Within DFT-PBE, the Si(NH)–O–Si dimer capped with HO on the left and H on the right (+0.5% strain) is found to have an energy cost of strain and steric crowding of 0.65 eV per dimer and an ionization potential (IP) of 4.29 eV.
Within DFT-PBE, H2N–Si–Si–Cl dimers at +1.5% strain is found to have an energy cost of strain and steric crowding of 0.03 eV per dimer and an ionization potential (IP) of 4.64 eV.
Within DFT-PBE, NC–Si–Si–F dimers at +1.5% strain is found to have an energy cost of strain and steric crowding of 0.35 eV per dimer.
Within DFT-PBE, HO–Si–Si(O)–F dimers at +0.5% strain is found to have an energy cost of strain and steric crowding of 0.90 eV per dimer.